Calculated properties

| crystal | symmetry | system | method | remark | result |
|---|---|---|---|---|---|
| adsorbate-free buckled-dimer Si(100)-p(2×2) surface | - | one impact of a neutral 25 eV Cl atom, normal incidence, impact parameters 1.79 Å to top-layer Si and 0.84 Å to Si at depth 1.4 Å, slab at 0 K, depth measured from the topmost host atom, positive inward | r2SCAN molecular dynamics | one trajectory, not a mean | projectile kinetic energy at 32.5 fs 14.66 eV; projectile kinetic energy at 33.5 fs 13.38 eV; projectile kinetic energy at 62.6 fs 3.93 eV; projectile kinetic energy at 143.9 fs 0.23 eV; projectile kinetic energy at 282.7 fs 1.09 eV; projectile kinetic energy at 378.7 fs 0.14 eV |
| InP | F-43m | ordered alloy with Mg on 1 of 8 In sites, neutral In7MgP8 cell of symmetry F-43m, in shear on (111) along [11-2], other stresses relaxed | RPBE | - | τ_true(γ = 21%) 2.92 GPa; τ_true(γ = 24.5%) 3.20 GPa; τ_true(γ = 28%) 3.44 GPa; τ_true(γ = 31.5%) 3.61 GPa; τ_true(γ = 35%) 3.71 GPa; τ_true(γ = 36.8%) 3.73 GPa |